Computed values

aqueous [Zn(C4H4O4)(H2O)5], octahedral, singlet, ligand bound by 1 carboxyl O; ligand, in any protonation state: succinate by B3LYP-D4/C-PCM with no outer waters => highest harmonic wavenumber 3826 cm-1
electron attachment to an isolated La(SH)3 molecule with dissociation into neutral La(SH)2 and the SH⁻ anion by ωB97M-V//ωB97X-D3(BJ) (remark: not checked against measurements) => thermochemical threshold energy at 0 K 1.89 eV
neutral B atom interacting with a neutral Re atom in vacuum, for the lowest-energy unrestricted determinant found by scalar-relativistic r2SCAN => expectation value of S² (0.2 Å apart) 0.00, expectation value of S² (0.25 Å apart) 0.00, expectation value of S² (0.3 Å apart) 0.00, expectation value of S² (0.35 Å apart) 0.00, expectation value of S² (0.4 Å apart) 0.00, expectation value of S² (0.45 Å apart) 0.00
gas-phase EI fragmentation pathway ZrCl3I + e⁻ → ZrCl2I + Cl⁺ + 2e⁻ by CCSD(T)//ωB97X-D3(BJ) (remark: not checked against measurements) => thermochemical threshold energy at 0 K 17.78 eV
clean Si(111)-2×2 with adatoms, band of the rock of GeH3 bonded to Si (2 modes per cell) at the reacting site after the step GeH4(g) → GeH3* + H* (at an adatom and the nearest rest atom (bare Si and bare Si)), 1.5 nm² supercell by rev-vdW-DF2 (remark: not checked against measurements; the product may have lower forms) => infrared intensity (per cell, field normal to the surface) 0.0 km/mol
SiMe4 adsorbed on bare Rh(111), undissociated, 1.01 molecules/nm² by vdW-DF2 (remark: the same calculation in r2SCAN+rVV10 missed its lab check) => adsorption energy (negative if bound) -0.43 eV
neutral Al atom interacting with a neutral Sc atom in vacuum, for the lowest-energy unrestricted determinant found by scalar-relativistic r2SCAN => net number of unpaired spins (1 Å apart) 4, net number of unpaired spins (1.2 Å apart) 0.00, net number of unpaired spins (1.3 Å apart) 0.00, net number of unpaired spins (1.4 Å apart) 0.00, net number of unpaired spins (1.5 Å apart) 0.00, net number of unpaired spins (1.6 Å apart) 0.00
amorphous 2:1:3 indium-gallium-zinc oxide, In atom (bonded to 5 O at 2.04 to 2.28 Å), pristine structure from quench run 1 by r²SCAN (remark: such values missed their lab check, which had only other elements; a learned potential made the glass) => quadrupole coupling C_Q of ¹¹⁵In -194 MHz, field-gradient asymmetry η 0.61